First-principles data

AlRh (Pm$\bar{3}$m), Ni$_{Al}$ by optB86b-vdW on r2SCAN geometries (remark: not checked against measurements) => Ni impurity formation energy, referenced to bulk Ni and bulk Al 1.59 eV